Calculated properties

We ran r2SCAN+rVV10 on a neutral Al atom on Si's site in hydrogen-passivated silicon (110) surface (lateral cell size 1.25 nm²) and found that its Hirshfeld charge of the Al atom (in the top atomic layer) is 0.13 e, its Hirshfeld charge of the Al atom (in the second atomic layer) is 0.06 e, its Hirshfeld charge of the Al atom (in the third atomic layer) is 0.05 e, its Hirshfeld charge of the Al atom (in the fourth atomic layer) is 0.05 e, its Hirshfeld charge of the Al atom (in the sixth atomic layer) is 0.05 e and its Hirshfeld charge of the Al atom (in the top atomic layer, without that site's H) is 0.21 e.